First-principles data

MoSe2 containing 10^20.6 Ta atoms/cm³, grown at 1100 °C and anion richness 0.65 (0 = anion-poor, 1 = anion-rich) | Our DFT code (r2SCAN) | common logarithm of the number of holes per cubic centimeter: 20.60 | acceptor transition level relative to the VBM: 0.0895 eV | log10 of the solid solubility limit in atoms/cm³: 20.98 | supersaturation of the dopant: -0.258 eV
MgTe with 17% ZnTe, doped with 10^15.6 cm⁻³ N, grown at 700 °C with anion share 0.7 and 10^0 bar of hydrogen, annealed at 600 °C | VASP (PBEsol) | common logarithm of the number of holes per cubic centimeter: 15.61 | supersaturation of the dopant: -0.211 eV
4H polytype of SiC containing 10^18.1 Al dopant atoms/cm³ after growth at 1600 °C with anion share 1 | VASP (PBEsol) | common logarithm of the number of holes per cubic centimeter: 17.52 | acceptor transition level relative to the VBM: 0.160 eV | base-10 logarithm of the compensating charge per cubic centimeter: 12.28 | supersaturation of the dopant: -1.19 eV
WSe2 containing 10^20.7 Ta atoms/cm³, grown at 400 °C and anion richness 0 (0 = anion-poor, 1 = anion-rich) | Our DFT code (r2SCAN) | common logarithm of the number of holes per cubic centimeter: 20.70 | acceptor transition level relative to the VBM: 0.0911 eV | supersaturation of the dopant: 0.159 eV
boron-doped silicon with a dopant concentration of 10^20 cm⁻³, grown at 900 °C under a hydrogen partial pressure of 10^−4 bar | VASP (PBEsol with hybrid band edges) | common logarithm of the number of holes per cubic centimeter: 20.00 | acceptor transition level relative to the VBM: 0.0274 eV | supersaturation of the dopant: 0.306 eV
GaSe, doped with 10^17.68 cm⁻³ Cd, grown at 900 °C with anion share 0.77 | HSE06 defect energies in mass action | common logarithm of the number of holes per cubic centimeter: 16.12 | supersaturation of the dopant: -0.0352 eV
WS2, doped with 10^18.7 cm⁻³ Nb, grown at 900 °C with anion share 0.65 | VASP (PBEsol) | common logarithm of the number of holes per cubic centimeter: 18.12 | supersaturation of the dopant: -1.03 eV
900 °C-grown Ge with 10^19.8/cm³ Ga doping | VASP (PBEsol) | common logarithm of the number of holes per cubic centimeter: 19.80 | log10 of the solid solubility limit in atoms/cm³: 20.96 | supersaturation of the dopant: -0.813 eV
4H polytype of SiC containing 10^18.7 Ga dopant atoms/cm³ after growth at 2000 °C with anion share 1 | VASP (PBEsol) | common logarithm of the number of holes per cubic centimeter: 17.99 | base-10 logarithm of the compensating charge per cubic centimeter: 14.39 | supersaturation of the dopant: -0.538 eV
Zn-doped (10^19.89 cm⁻³) GaSb alloyed with 45% GaAs and grown at 700 °C with an anion share of 0.55 | HSE (33% exact exchange) defect energies in mass action | common logarithm of the number of holes per cubic centimeter: 19.89 | base-10 logarithm of the compensating charge per cubic centimeter: 15.44 | log10 of the solid solubility limit in atoms/cm³: 20.29 | supersaturation of the dopant: -0.204 eV
GaAs containing 10^19.15 Zn atoms/cm³, grown at 600 °C and anion richness 0.7 (0 = anion-poor, 1 = anion-rich) | VASP (PBEsol with hybrid band edges) | common logarithm of the number of holes per cubic centimeter: 19.15 | base-10 logarithm of the compensating charge per cubic centimeter: 15.94 | log10 of the solid solubility limit in atoms/cm³: 19.73 | supersaturation of the dopant: -0.208 eV
40% GaP-alloyed GaAs grown at T = 1000 °C and anion share 0.5 with doping levels of 10^17.9 cm⁻³ (Be) and 10^20.5 cm⁻³ (Sb) | VASP (PBEsol with hybrid band edges) | common logarithm of the number of holes per cubic centimeter: 17.82 | acceptor transition level relative to the VBM: 0.0278 eV | supersaturation of the dopant: -0.0579 eV
WS2–MoS2 alloy (10% MoS2) doped with Nb to 10^20.55 cm⁻³, grown at 800 °C, anion share 0.85 and a hydrogen partial pressure of 10^−2 bar, with a post-growth anneal at 500 °C | Our DFT code (r2SCAN) (remark: hydrogen from H2 or its compound with the anion, whichever gives it the lower chemical potential) | common logarithm of the number of holes per cubic centimeter: 20.55 | acceptor transition level relative to the VBM: 0.109 eV | supersaturation of the dopant: -0.0866 eV
gallium-doped Si–5% Ge alloy grown at 450 °C with a dopant concentration of 10^17.2 cm⁻³ | VASP (PBEsol) | common logarithm of the number of holes per cubic centimeter: 17.18 | acceptor transition level relative to the VBM: 0.0348 eV
SnO containing 10^16.3 Na atoms/cm³, grown at 400 °C and anion richness 1 (0 = anion-poor, 1 = anion-rich) | VASP (PBEsol with hybrid band edges) | common logarithm of the number of holes per cubic centimeter: 16.45 | supersaturation of the dopant: -0.270 eV
CuI containing 10^15.1 Zn atoms/cm³, grown at 350 °C and anion richness 1 (0 = anion-poor, 1 = anion-rich) | VASP (PBEsol with hybrid band edges) | common logarithm of the number of holes per cubic centimeter: 19.48 | acceptor transition level relative to the VBM: 0.150 eV
c-BN:Be ([Be] = 10^18.5 cm⁻³, growth temperature 1700 °C, anion share 1) | Our DFT code (r2SCAN) | common logarithm of the number of holes per cubic centimeter: 17.82 | acceptor transition level relative to the VBM: 0.174 eV | log10 of the solid solubility limit in atoms/cm³: 19.79 | supersaturation of the dopant: -1.01 eV
MoS2 containing 10^18.7 Nb atoms/cm³, grown at 1100 °C and anion richness 0.75 (0 = anion-poor, 1 = anion-rich) | Our DFT code (r2SCAN) | common logarithm of the number of holes per cubic centimeter: 18.19 | log10 of the solid solubility limit in atoms/cm³: 20.85 | supersaturation of the dopant: -1.17 eV
ZnTe co-doped with 10^17.35 cm⁻³ Li and 10^20.7 cm⁻³ S and grown at 770 °C with an anion share of 1 | HSE (33% exact exchange) defect energies in mass action | common logarithm of the number of holes per cubic centimeter: 17.57 | base-10 logarithm of the compensating charge per cubic centimeter: 13.29 | supersaturation of the dopant: -0.118 eV
SnSe containing 10^20.25 Ag atoms/cm³, grown at 495 °C and anion richness 0.5 (0 = anion-poor, 1 = anion-rich) | VASP (PBEsol with hybrid band edges) | common logarithm of the number of holes per cubic centimeter: 19.30 | acceptor transition level relative to the VBM: 0.00916 eV | supersaturation of the dopant: 0.432 eV
MoTe2 containing 10^18.5 Sb atoms/cm³, grown at 650 °C and anion richness 0 (0 = anion-poor, 1 = anion-rich) | VASP (PBEsol) | common logarithm of the number of holes per cubic centimeter: 17.86 | supersaturation of the dopant: -0.193 eV
Nb-doped (10^20.49 cm⁻³) WS2 alloyed with 17% WSe2 and grown at 1000 °C with an anion share of 0.9 | VASP (PBEsol with hybrid band edges) | common logarithm of the number of holes per cubic centimeter: 20.49 | supersaturation of the dopant: -0.0108 eV
SnS, doped with 10^19.95 cm⁻³ Na, grown at 700 °C with anion share 1 and 10^−4 bar of hydrogen, annealed at 350 °C | HSE (33% exact exchange) defect energies in mass action (remark: hydrogen from H2 or its compound with the anion, whichever gives it the lower chemical potential) | common logarithm of the number of holes per cubic centimeter: 20.01 | supersaturation of the dopant: -0.112 eV
GaSb, doped with 10^18.85 cm⁻³ Zn, grown at 700 °C with anion share 1 | VASP (PBEsol) | common logarithm of the number of holes per cubic centimeter: 19.26 | acceptor transition level relative to the VBM: 0.0105 eV | supersaturation of the dopant: -0.951 eV
GaP grown in a hydrogen ambient (10^−1.5 bar, 800 °C, anion share 0.9) with Mg at a doping level of 10^18.3 cm⁻³ and given a post-growth anneal at 625 °C | VASP (PBEsol) | common logarithm of the number of holes per cubic centimeter: 18.20 | acceptor transition level relative to the VBM: 0.0392 eV | supersaturation of the dopant: -0.00362 eV
GaAs containing 10^19.5 Be atoms/cm³, grown at 950 °C and anion richness 0.5 (0 = anion-poor, 1 = anion-rich) | VASP (PBEsol) | common logarithm of the number of holes per cubic centimeter: 19.50 | base-10 logarithm of the compensating charge per cubic centimeter: 14.85 | log10 of the solid solubility limit in atoms/cm³: 20.82 | supersaturation of the dopant: -0.760 eV
CdTe, doped with 10^17.5 cm⁻³ As and 10^17 cm⁻³ Cl, grown at 850 °C with anion share 0.3 | VASP (PBEsol with hybrid band edges) | common logarithm of the number of holes per cubic centimeter: 17.08 | acceptor transition level relative to the VBM: 0.0729 eV | base-10 logarithm of the compensating charge per cubic centimeter: 17.13 | supersaturation of the dopant: -0.487 eV
GaAs containing 10^17.9 Ge atoms/cm³, grown at 1000 °C and anion richness 0 (0 = anion-poor, 1 = anion-rich) | VASP (PBEsol) | common logarithm of the number of holes per cubic centimeter: 18.23 | acceptor transition level relative to the VBM: 0.0284 eV | supersaturation of the dopant: -1.05 eV
ZnTe containing 10^18 As atoms/cm³, grown at 1000 °C and anion richness 0.66 (0 = anion-poor, 1 = anion-rich) | Our DFT code (r2SCAN) | common logarithm of the number of holes per cubic centimeter: 18.90 | acceptor transition level relative to the VBM: 0.0447 eV | log10 of the solid solubility limit in atoms/cm³: 20.04 | supersaturation of the dopant: -0.781 eV
P-doped (10^17.87 cm⁻³) ZnTe alloyed with 11% ZnSe and grown at 1000 °C with an anion share of 0.27 | HSE (33% exact exchange) defect energies with mass action | common logarithm of the number of holes per cubic centimeter: 17.57 | log10 of the solid solubility limit in atoms/cm³: 19.47 | supersaturation of the dopant: -0.787 eV
SnS, doped with 10^19.1 cm⁻³ Ag, grown at 300 °C with anion share 1 | HSE (33% exact exchange) defect energies in mass action | common logarithm of the number of holes per cubic centimeter: 19.10 | base-10 logarithm of the compensating charge per cubic centimeter: 13.75 | supersaturation of the dopant: 0.00737 eV
SnSe, doped with 10^18.3 cm⁻³ Na, grown at 300 °C with anion share 1 | Our DFT code (r2SCAN) | common logarithm of the number of holes per cubic centimeter: 19.37 | acceptor transition level relative to the VBM: 0.00104 eV | supersaturation of the dopant: -0.275 eV